First-principles data

Task: estimate the r2SCAN result for orthorhombic ZnMo2Hf3 [Cmmm].
Answer: bare Drude plasma energy 4.86 eV, lowest principal unscreened plasma frequency 4.15 eV, lowest plasmon energy 19.67 eV, plasmonic quality factor −ε_1/ε_2 at 633 nm 0.00, solar energy absorption of an opaque layer 40 % and daylight transmittance of a 10 nm film 29 %

Q: What does r2SCAN give for Y3Ru2Ga9 [Immm]?
A: The bare Drude plasma energy is 2.41 eV, the lowest principal unscreened plasma frequency is 1.69 eV, the lowest plasmon energy is 14.89 eV, the solar energy absorption of an opaque layer is 45 %, the daylight transmittance of a 10 nm film is 17 % and the energy width ΔE of the hyperbolic window is 0.00 eV.

Task: estimate the r2SCAN result for rhombohedral Pt2IrNi2 [R-3m].
Answer: bare Drude plasma energy 6.29 eV, lowest principal unscreened plasma frequency 3.73 eV, plasmonic quality factor −ε_1/ε_2 at 633 nm 0.84, solar energy absorption of an opaque layer 24 %, daylight transmittance of a 10 nm film 17 % and energy width ΔE of the hyperbolic window 0.00 eV

Q: What does r2SCAN give for rhombohedral V3Nb2Ge [R-3m]?
A: The bare Drude plasma energy is 3.67 eV, the lowest principal unscreened plasma frequency is 3.59 eV, the lowest plasmon energy is 20.04 eV, the plasmonic quality factor −ε_1/ε_2 at 633 nm is 0.01, the solar energy absorption of an opaque layer is 38 % and the daylight transmittance of a 10 nm film is 16 %.

Task: estimate the r2SCAN result for tetragonal AlGaAg2La [P4/nmm].
Answer: bare Drude plasma energy 4.78 eV, lowest principal unscreened plasma frequency 3.76 eV, lowest plasmon energy 11.76 eV, plasmonic quality factor −ε_1/ε_2 at 633 nm 0.62, solar energy absorption of an opaque layer 36 % and daylight transmittance of a 10 nm film 34 %

Task: estimate the r2SCAN result for orthorhombic Zn4Pd4Hf3 [Immm].
Answer: bare Drude plasma energy 4.28 eV, lowest principal unscreened plasma frequency 2.60 eV, lowest plasmon energy 13.28 eV, plasmonic quality factor −ε_1/ε_2 at 633 nm 0.37, solar energy absorption of an opaque layer 37 % and daylight transmittance of a 10 nm film 28 %

Task: estimate the r2SCAN result for orthorhombic Ru5NbTa6 [Immm].
Answer: bare Drude plasma energy 3.81 eV, lowest principal unscreened plasma frequency 3.25 eV, lowest plasmon energy 16.17 eV, solar energy absorption of an opaque layer 40 %, daylight transmittance of a 10 nm film 15 % and energy width ΔE of the hyperbolic window 0.00 eV

Task: estimate the r2SCAN result for hexagonal AgScGe [P-6m2].
Answer: bare Drude plasma energy 1.56 eV, lowest principal unscreened plasma frequency 1.01 eV, lowest plasmon energy 13.81 eV, interband absorption edge 0.40 eV, solar energy absorption of an opaque layer 48 % and daylight transmittance of a 10 nm film 21 %

Q: What does r2SCAN give for tetragonal Sn2Pt9Ge [P4/mmm]?
A: The bare Drude plasma energy is 2.38 eV, the lowest principal unscreened plasma frequency is 2.33 eV, the lowest plasmon energy is 22.67 eV, the solar energy absorption of an opaque layer is 43 %, the daylight transmittance of a 10 nm film is 9 % and the energy width ΔE of the hyperbolic window is 0.00 eV.

Task: estimate the r2SCAN result for Ta3VMn2 [P4/mmm].
Answer: bare Drude plasma energy 4.66 eV, lowest principal unscreened plasma frequency 3.65 eV, lowest plasmon energy 22.60 eV, solar energy absorption of an opaque layer 41 %, daylight transmittance of a 10 nm film 16 % and energy width ΔE of the hyperbolic window 0.00 eV

Task: estimate the r2SCAN result for orthorhombic InCu2Ca [Pmma].
Answer: bare Drude plasma energy 5.41 eV, lowest principal unscreened plasma frequency 4.82 eV, lowest plasmon energy 11.07 eV, plasmonic quality factor −ε_1/ε_2 at 633 nm 0.73, solar energy absorption of an opaque layer 29 % and daylight transmittance of a 10 nm film 35 %

Q: What does r2SCAN give for Y2AuZn [Pm]?
A: The bare Drude plasma energy is 3.22 eV, the lowest principal unscreened plasma frequency is 2.24 eV, the lowest plasmon energy is 12.88 eV, the plasmonic quality factor −ε_1/ε_2 at 633 nm is 0.52, the solar energy absorption of an opaque layer is 40 % and the daylight transmittance of a 10 nm film is 35 %.

Task: estimate the r2SCAN result for tetragonal Ag3Pd2 [P4/mmm].
Answer: bare Drude plasma energy 6.00 eV, lowest principal unscreened plasma frequency 5.94 eV, plasmonic quality factor −ε_1/ε_2 at 633 nm 0.54, solar energy absorption of an opaque layer 34 %, daylight transmittance of a 10 nm film 31 % and energy width ΔE of the hyperbolic window 0.00 eV

Task: estimate the r2SCAN result for orthorhombic Ga2Au9La3 [Immm].
Answer: bare Drude plasma energy 3.63 eV, lowest principal unscreened plasma frequency 2.87 eV, lowest plasmon energy 11.27 eV, plasmonic quality factor −ε_1/ε_2 at 633 nm 0.64, solar energy absorption of an opaque layer 35 % and daylight transmittance of a 10 nm film 32 %

Task: estimate the r2SCAN result for Nb4C2PS [P-6m2].
Answer: bare Drude plasma energy 4.77 eV, lowest principal unscreened plasma frequency 3.65 eV, lowest plasmon energy 22.30 eV, plasmonic quality factor −ε_1/ε_2 at 633 nm 0.27, solar energy absorption of an opaque layer 39 % and daylight transmittance of a 10 nm film 30 %

Task: estimate the r2SCAN result for orthorhombic Zn10LaCa [Pmmm].
Answer: bare Drude plasma energy 4.78 eV, lowest principal unscreened plasma frequency 3.82 eV, lowest plasmon energy 11.49 eV, plasmonic quality factor −ε_1/ε_2 at 633 nm 0.16, solar energy absorption of an opaque layer 35 % and daylight transmittance of a 10 nm film 16 %

Task: estimate the r2SCAN result for tetragonal In8ZnCa2 [P4/mmm].
Answer: bare Drude plasma energy 5.92 eV, lowest principal unscreened plasma frequency 5.46 eV, lowest plasmon energy 11.33 eV, plasmonic quality factor −ε_1/ε_2 at 633 nm 1.5, solar energy absorption of an opaque layer 19 % and daylight transmittance of a 10 nm film 21 %

Task: estimate the r2SCAN result for Fr2NaCdF6 [Fm-3m].
Answer: bare Drude plasma energy 0.67 eV, lowest plasmon energy 0.50 eV, transparency window width above the plasmon energy 0.09 eV, plasmonic quality factor −ε_1/ε_2 at 633 nm 0.08, solar energy absorption of an opaque layer 87 % and daylight transmittance of a 10 nm film 86 %

Q: What does r2SCAN give for orthorhombic Zn7Ag5Sr [Imm2]?
A: The bare Drude plasma energy is 5.95 eV, the lowest principal unscreened plasma frequency is 5.74 eV, the lowest plasmon energy is 9.43 eV, the plasmonic quality factor −ε_1/ε_2 at 633 nm is 2.0, the solar energy absorption of an opaque layer is 17 % and the daylight transmittance of a 10 nm film is 33 %.

Task: estimate the r2SCAN result for tetragonal Rh6RuTi [P4/mmm].
Answer: bare Drude plasma energy 5.65 eV, lowest plasmon energy 9.43 eV, plasmonic quality factor −ε_1/ε_2 at 633 nm 0.39, solar energy absorption of an opaque layer 25 %, daylight transmittance of a 10 nm film 8 % and energy width ΔE of the hyperbolic window 0.00 eV

Task: estimate the r2SCAN+rVV10 result for cubic Er4Sb3 [I-43d].
Answer: bare Drude plasma energy 2.39 eV, lowest plasmon energy 15.75 eV, solar energy absorption of an opaque layer 53 %, daylight transmittance of a 10 nm film 43 % and average interband ε₂ between 800 and 2500 nm 23

Task: estimate the r2SCAN+rVV10 result for monoclinic Sb2As [C2/m].
Answer: bare Drude plasma energy 8.66 eV, lowest principal unscreened plasma frequency 3.69 eV, lowest plasmon energy 16.42 eV, plasmonic quality factor −ε_1/ε_2 at 633 nm 1.5, solar energy absorption of an opaque layer 15 % and daylight transmittance of a 10 nm film 15 %

Q: What does r2SCAN give for NiIrB [F-43m]?
A: The bare Drude plasma energy is 7.79 eV, the lowest plasmon energy is 19.05 eV, the plasmonic quality factor −ε_1/ε_2 at 633 nm is 0.55, the solar energy absorption of an opaque layer is 31 %, the daylight transmittance of a 10 nm film is 25 % and the average interband ε₂ between 800 and 2500 nm is 27.

Q: What does r2SCAN give for tetragonal Zn2MgSc2 [P4/mbm]?
A: The bare Drude plasma energy is 3.53 eV, the lowest principal unscreened plasma frequency is 2.68 eV, the lowest plasmon energy is 3.38 eV, the transparency window width above the plasmon energy is 0.00 eV, the plasmonic quality factor −ε_1/ε_2 at 633 nm is 0.23 and the solar energy absorption of an opaque layer is 37 %.